Simulation summary

SiCH3 adsorbed on the Si-terminated (10-11) surface of hexagonal MoSi2 by rev-vdW-DF2 -> shortest bond from adsorbate Si to surface Si 2.48 Å, shortest Si–Mo bond length between adsorbate and surface 2.59 Å, intramolecular C–H bond length of the adsorbed species 1.10 Å, intramolecular C–Si bond length of the adsorbed species 1.89 Å
SiHBr$_{2}$ adsorbed on C49 TiSi$_{2}$(021) with Si termination (a < c < b setting) by rev-vdW-DF2 -> shortest bond from adsorbate Si to surface Si 2.30 Å, shortest Si–Ti bond length between adsorbate and surface 2.87 Å, shortest H–Ti bond length between adsorbate and surface 1.97 Å, intramolecular Br–Si bond length of the adsorbed species 2.23 Å, intramolecular Si–H bond length of the adsorbed species 1.56 Å